{"compound": "MnAg₆Pt₂", "space_group": "Immm", "method": "r2SCAN", "magnetization M [μ_B/atom]": 0.51}
{"compound": "TiNiP", "space_group": "Pnma", "system": "(001) surface, 6.9 Å film", "method": "PBEsol", "magnetization M [μ_B/atom]": 0.13}
{"compound": "CoCrAs2", "space_group": "Pmn21", "system": "(100) surface, 5.2 Å film", "method": "r2SCAN", "magnetization M [μ_B/atom]": 1.02}
{"compound": "Mn₂CoS₂O₄", "space_group": "Cm", "method": "HSE06", "magnetization M [μ_B/atom]": 0.58}
{"compound": "PuCoC2", "space_group": "Amm2", "system": "(010) surface, 4.5 Å film", "method": "PBEsol", "magnetization M [μ_B/atom]": 1.22}
{"compound": "B2 TiCo", "space_group": "Pm-3m", "method": "LDA (VWN)", "magnetization M [μ_B/atom]": 0.14}
{"compound": "Co₃Al", "space_group": "P6̄m2", "method": "MS-PBEl", "magnetization M [μ_B/atom]": 1.16}
{"compound": "WTi₂O₆", "system": "(101̄0) thin film, around 13 Å in thickness, indices relative to the ordered structure's axes", "method": "PBEsol", "magnetization M [μ_B/atom]": 0.00}
{"compound": "CuC₄N₂H₄Cl₂", "space_group": "C2/m", "system": "freestanding sheet, 3L", "method": "HSE06+D3", "magnetization M [μ_B/atom]": 0.08}
{"compound": "Zr₅RuFe₄ (110)", "space_group": "P4/mmm", "system": "film thickness 4.5 Å", "method": "HSE06", "magnetization M [μ_B/atom]": 0.52}
{"compound": "NiTaO₄", "space_group": "I4₁md", "method": "LDA+U", "magnetization M [μ_B/atom]": 0.17}
{"compound": "TlFeBr₃ (010)", "space_group": "Pnma", "system": "film thickness 3.8 Å", "method": "HSE06", "magnetization M [μ_B/atom]": 0.80}